First-principles data

At the PBE0-D3(BJ) level, gaseous P(tBu)Cl2 shows a molecular dipole of 2.56 D, an E$_{HOMO}$ of -7.25 eV, a calculated E$_{LUMO}$ − E$_{HOMO}$ of 6.42 eV, an E$_{ZPE}$ of 329.8 kJ/mol, a S⦵(298 K) of 398 J/(mol K) and a strongest IR band position (harmonic) of 516 cm-1.

At the ωB97M-V without VV10//ωB97X-D3(BJ) level, gaseous MoO2FCl (name: chlorofluorodioxomolybdenum) shows a μ$_{tot}$ of 0.98 D.

At the ωB97M-V without VV10//ωB97X-D3(BJ) level, gaseous LuH2 (name: lutetium dihydride) shows a μ$_{tot}$ of 2.27 D.

At the scalar-relativistic r²SCAN level, a free pair of neutral palladium and antimony atoms (most stable electronic state found, plus sign indicates excess positive charge on the Sb side) shows a μ(R = 0.8 Å) of 1.91 D, a μ(R = 0.9 Å) of 0.94 D, a μ(R = 1 Å) of 0.34 D, a μ(R = 1.1 Å) of 0.48 D, a μ(R = 1.2 Å) of 1.36 D and a μ(R = 1.3 Å) of 0.88 D.

According to rev-vdW-DF2, gaseous Zr(BH4)4 (from the crystal with space group P-43m, 1 formula unit per primitive cell) has a total dipole moment μ$_{tot}$ of 0.00 D, a lowest ω$_{harm}$ of 198 cm-1 and an average Zr–B bond length of 2.312 angstrom.

At the ωB97M-V without VV10//ωB97X-D3(BJ) level, gaseous TeF2 (name: tellurium difluoride) shows a μ$_{tot}$ of 2.77 D.

According to ωB97M-V without VV10//ωB97X-D3(BJ), gaseous B(CF3)Cl2 (name: dichloro(trifluoromethyl)borane) has a μ$_{tot}$ of 1.62 D.

At the PBE0-D3(BJ) level, gaseous SiI2 shows a magnitude of the electric dipole moment, μ of 0.64 D, an E$_{HOMO}$ of -7.15 eV, a calculated frontier orbital energy gap of 3.88 eV, a ZPVE of 4.7 kJ/mol and a standard absolute entropy, 298 K of 320 J/(mol K).